Within HISS, the (100) surface of In₃Al₂P₂As₃ (space group Imm2) (4.1 Å thick layer) is found to have an electron affinity (EA) of 3.38 eV. Within HSE, the (001) surface of B-Ta₂O₅ (8.1 Å thick layer) is found to have an electron affinity (EA) of 4.97 eV. Measurements on Ta2O5 (phase not stated) find an electron affinity of 3.3 eV. Within r²SCAN, the (010) surface of Ba₃IrO₆ (space group C2/m) (6.0 Å thick layer) (remark: not the ground state) is found to have an electron affinity (EA) of 2.71 eV. Se_Te[0] (site 4 of 6) in a sheet of Bi₅SbSe₃Te₆ (cell size N_atoms = 30) was studied in r²SCAN+rVV10 (remark: doubtful), where its electron affinity (EA) equals 4.79 eV. A freestanding sheet of InS (space group R-3m) (layer number N = 1) was studied in rVV10, where its electron affinity (EA) equals 5.00 eV. Within HISS, the (001) surface of SnZnGe2O6 (space group C2/c) (10.6 Å film) is found to have an electron affinity (EA) of 2.99 eV. The (001) surface of MgS (space group P4₂/mnm) (10.2 Å thick layer) was studied in TASK, where its electron affinity (EA) equals 0.73 eV. The (010) surface of RbGeF₂Cl (space group P2₁/m) (18.0 Å thick layer) was studied in SG4, where its electron affinity (EA) equals 2.20 eV. Within HSE, the (100) surface of CsAc₂F₇ (space group Cmmm) (11.6 Å thick layer) is found to have an electron affinity (EA) of 1.31 eV. The (100) surface of trirutile NiSb₂O₆ (9.3 Å thick layer) was studied in HSE, where its electron affinity (EA) equals 6.08 eV. A freestanding sheet of GaAlSe₃ (space group Cmc2₁) (layer count 3) was studied in r²SCAN+D3(BJ), where its electron affinity (EA) equals 3.99 eV. Within HSEsol, the (100) surface of GaAl₂N₃ (space group C2/m) (6.2 Å thick layer) is found to have an electron affinity (EA) of 2.56 eV. The (11-20) surface of Pb₃Se₂Te (space group P-3m1) (4.4 Å thick layer) was studied in GGA-PBEsol, where its electron affinity (EA) equals 3.42 eV. The (010) surface of InAlTe₃ (space group P2₁/c) (4.1 Å thick layer) was studied in HSE12+SOC, where its electron affinity (EA) equals 3.32 eV. Within r²SCAN+D3(BJ), the (010) surface of BeZnS₂ (space group Pmc2₁) (18.8 Å thick layer) is found to have an electron affinity (EA) of 2.63 eV. Within GGA-PBEsol, the (11-20) surface of B₄PAs₂Sb (space group R3m) (3.4 Å thick layer) is found to have an electron affinity (EA) of 4.22 eV. Within LDA, the (11-20) surface of Ca₂AgAuAs₂ (space group P-6m2) (4.4 Å thick layer) is found to have an electron affinity (EA) of 3.48 eV. The (010) surface of HfMnO4 (space group P2/c) (10.3 Å film) was studied in HSE (remark: not the ground state), where its electron affinity (EA) equals 5.87 eV. A freestanding sheet of SnGeS₂Se₂ (space group Cm) (layer number N = 1) was studied in TM (remark: doubtful), where its electron affinity (EA) equals 5.29 eV. A (110) film of CaYIr (about 7 Å thick) was studied in N12-SX, where its electron affinity (EA) equals 2.75 eV. Within HSE03+SOC, the (010) surface of Cs2NaVO4 (space group P21/m) (12.3 Å film) is found to have an electron affinity (EA) of 1.09 eV. The (11-20) surface of In5NAs3Sb (space group R3m) (6.3 Å film) was studied in r²SCAN+SOC, where its electron affinity (EA) equals 4.36 eV. Within rMS-RPBEl, the (010) surface of HgSnS (space group P2₁/m) (11.9 Å thick layer) is found to have an electron affinity (EA) of 3.98 eV. Within r²SCAN, the (100) surface of K2CuVS4 (space group Fddd) (5.3 Å film) is found to have an electron affinity (EA) of 3.55 eV.